Simulation summary

According to r2SCAN+rVV10, the band of the O-H stretch of hydrogen-bonded OH bonded to two Hf (the higher in wavenumber of 2 such; one mode per cell) at the reacting site after the step O-H* + SiCl4 → O-SiCl3* + HCl on hydroxylated monoclinic HfO2(-111) with terminal and bridging OH densities of 2.3 and 2.3 nm⁻² respectively (lateral cell size 1.3 nm²) (remark: such values missed their lab check in r2SCAN+rVV10; the product may have lower forms) has a harm. freq. of 3433 1/cm and a harmonic frequency with H replaced by D of 2501 1/cm. At the DD-r2SCAN level, interstitial Ta in β-Si3N4 (P63/m) (net spin 0 μB at charge -1 and 1 μB at charge -2, in a metastable form at charge -1) (remark: one charge is never the lowest (negative U); a lower electronic state was found; the same atoms are lower as another defect; such values missed their lab check) shows a vertical emission energy for recombination of a conduction band electron with the defect in charge state -1 of 1.84 eV, a vertical defect-to-conduction-band transition energy, initial charge -2 of 3.02 eV, a vertical transition energy for radiative hole capture, initial charge state -2 of 3.93 eV and a vertical photoionisation energy for hole release from charge state -1 of 5.12 eV. At the PBEsol + Landauer transport level, Mo substituting for Ru at the Σ3 (111)[1-10] symmetric tilt grain boundary in CsCl-type RuAl (1.62 solute atoms per nm²) (remark: the same calculation in r2SCAN missed its lab check on pure metals' clean boundaries; may not be converged) shows an increase in resistance-area product over the clean boundary of 0.11 fΩ m², an ASR (area-specific resistance) of 1.61 fΩ m², a mean electron reflection probability of 69.1 % and a Landauer G/A of 0.4289 ×10¹⁵ S/m². At the BEEF-vdW on rescaled rev-vdW-DF2 geometries level, one Pt solute atom at a substitutional site 1.7 Å under the FM Ni(100) surface (remark: the same calculation in rev-vdW-DF2 missed its lab check on pure metals) shows a Pt_Ni defect formation energy (μ_Pt from solid Pt, μ_Ni from ferromagnetic bulk Ni) of -0.10 eV and an E_segr from a like site at 5.2 Å depth to this site (negative if exothermic) of 0.03 eV. According to HSE06 on r2SCAN geometries, an O atom (bonded to 1 Ga and 3 Zn; 3.88 Å from the defect) at interstitial H (charge -1; as a hydroxyl; nearest metals Zn at 2.6 Å, Ga at 2.6 Å, Zn at 2.7 Å, Zn at 2.8 Å and Ga at 2.9 Å) in amorphous gallium zinc oxide with an atomic Ga:Zn ratio of 1:1 (remark: such values missed their lab check; a learned potential made the glass; metals trap two of the electrons) has an oxygen-17 quadrupolar coupling C_Q of 2.20 MHz. At the r2SCAN level, an O atom (bonded to 3 Ga; 3.74 Å from the defect) at interstitial H (charge +1; as a hydroxyl; nearest metals Ga at 2.4 Å, Ga at 2.5 Å, Ga at 2.7 Å, Ga at 3.0 Å and Ga at 3.5 Å) in Ga2O3 in the amorphous phase (remark: not checked against measurements; a learned potential made the glass; includes a lasting rearrangement of the glass; without the cell's charged background, about 0.2 eV higher per unit of positive charge; with the core hole its sign may differ) shows an O 1s XPS binding energy shift (initial-state approximation) referenced to the mean of all O sites in the defect-free film of -0.72 eV and an initial-state O 1s core-level binding energy shift relative to the same atom in the defect-free structure of -0.01 eV. According to PBE0-D3(BJ)/SMD//B3LYP-D4, the aqueous Hf(OH)3-OHf(OH)3 + H3PO4 reaction (Hf–O cleavage, HfO2 cluster model) (alternative path (not the lowest found) with the incoming ligand adding to the metal first, 2 extra explicit waters, 1 M etchant) (remark: this method missed its lab check; the metal has fewer neighbors than in many solids, so may react far more easily than its film; the metal may hold too few waters; ωB97M-V's barriers on metals are below measured ones; forms with a further bridge, which can be much lower, were left out) has a Gibbs energy of activation at 25 °C taken as the largest increase from the reactants or any preceding minimum of 44.2 kJ mol⁻¹. At the RPBE//rev-vdW-DF2 level, the reaction MoBr4(g) + 3 SiH4(g) → MoSi2(s) + SiBr4(g) + 6 H2(g) (remark: this method missed its lab check, putting depositions too far uphill) shows a reaction energy from total electronic energies of -2.99 eV, a ΔG at 200 °C with each gas at 1 bar of -4.31 eV, a ΔG at 300 °C with each gas at 1 bar of -4.55 eV and a ΔG at 400 °C with each gas at 1 bar of -4.80 eV.